1. AmCl8Fr2 (C2/m): r2SCAN+rVV10 energy above the hull (EAH) 36 meV/atom, crystal density 4.23 g/cm³
2. orthorhombic KCdF3 (Pnma): r2SCAN meta-GGA b-axis hole mass m_h,b 1.2 m_e, hole mass along the a-axis 1.4 m_e, hole eff. mass (c direction) 1.5 m_e
3. Bi2S6SmTl3 (C2/m): r2SCAN+rVV10 cell volume per atom 26.8 A^3/atom
4. ZrVAl6 (P4/mmm): r2SCAN meta-GGA interband imaginary permittivity ε″ at 3 eV 23, interband imaginary permittivity ε″ at 5 eV 16
5. monoclinic NaO5PV: r2SCAN+U Néel transition temperature 8.2 K, magnetic transition temperature from mean-field theory (MFT) 15 K, paramagnetic Curie temperature θ_p 0.55 K, energy width of the spin-wave spectrum 12 meV, maximum spin wave speed c_max 2.4 km s⁻¹, velocity of the slowest spin waves 0.88 km s⁻¹
6. BaCuPdSr (R3m): r2SCAN+rVV10 V_zz at the Cu nucleus 6.21 ×10²¹ V/m², EFG asymmetry (Cu) 0.00, magnitude of C_Q(Cu) 33.0 MHz, highest ν_NQR(Cu) 16.5 MHz
7. AcLaO4 (Cm): r2SCAN meta-GGA pressure coefficient of the band gap dE_g/dP 21.0 meV/GPa, calculated derivative of the band gap with respect to ln V -2.51 eV, calculated volume deformation potential of the minimum direct band gap -2.62 eV, bulk modulus 119 GPa
8. MgAgGa2 (C2/c): r2SCAN meta-GGA g(E_F) 0.30 per eV per atom
9. C9H7NaO7 (P-1): r2SCAN+rVV10 elastic stiffness C11 31.6 GPa, elastic stiffness C12 14.8 GPa, elastic stiffness C13 27.1 GPa, elastic stiffness C22 41.7 GPa, elastic stiffness C23 16.0 GPa, elastic stiffness C33 87.1 GPa
10. Mg2PdPt6 (P42/mnm): r2SCAN meta-GGA V_zz at the Mg nucleus 0.41 ×10²¹ V/m², EFG asymmetry (Mg) 0.19, magnitude of C_Q(Mg) 1.95 MHz, highest ν_NQR(Mg) 0.581 MHz, V_zz at the Pd nucleus -5.39 ×10²¹ V/m², EFG asymmetry (Pd) 0.89
11. Fe4Ni3 (I4/mmm): r2SCAN meta-GGA optical reflectivity R at 450 nm 56 %, optical reflectivity R at 550 nm 61 %, optical reflectivity R at 633 nm 60 %, optical reflectivity R at 650 nm 60 %
12. CrLiP2S6 (C2/c): r2SCAN+rVV10 3d orbital population per Cr atom (occupied states) 4.7, mean energy of the filled chromium 3d states measured from the valence band edge -1.68 eV, 3p orbital population per P atom (occupied states) 2.9, 3p orbital population per S atom (occupied states) 4.6, mean energy of the filled sulfur 3p states measured from the valence band edge -2.37 eV